C15 TaCo2 (No. 227), Al_Co, 1 in 16 by r2SCAN → substitutional energy -0.68 eV
ReSTe (F-43m), Cu substituting for Re, 25% Cu by r2SCAN → lattice parameter along the a axis 10.43 angstrom, avg. dopant–NN distance (3 neighbors) 2.434 angstrom, per-atom volume change ΔV/V0 6.966 %
Ti5Te4 (No. 87), Pt_Ti (12-fold site), 1 in 15 by SevenNet-0 (machine-learned potential) (remark: doubtful) → substitutional energy -0.70 eV
TaPt2 (110) surface (No. 139), 4.8 Å film by HSE03+SOC → theoretical energy gap 0.00 eV
ZnTe (P6422), Ti substituting for Zn, 1 in 12 by r2SCAN → substitutional energy 0.04 eV
K4Ta3BiO12 (No. 229) by r2SCAN → CBM effective mass 0.28 m0
Ba2TaAs3, slab cut parallel to the (100) plane, about 13 Å thick (on the ordered crystal's own axes), with Sb for the outermost As by r2SCAN → work function 2.61 eV
HgBi2 (P-3m1) by PET-MAD-S 1.6 (machine-learned potential) → average volume per atom 33.4 Å³ per atom
La2Rh3Co2B4 (Fmmm), neutral B-on-Co antisite, 33-atom cell, from the pure elements by vdW-DF-cx (remark: doubtful: it includes the strain energy of another functional's geometry) → formation energy 1.71 eV
BeZn3S2Se2 (No. 160) by r2SCAN → reciprocal of the direction-averaged inverse hole effective mass 0.409 m0
RuAgCu2, slab cut parallel to the (11-20) plane, about 8 Å thick by LDA → magnetic moment per atom 0.00 μB/atom
La4SnPbO10 (No. 10) by r2SCAN → formation enthalpy -2.86 eV per atom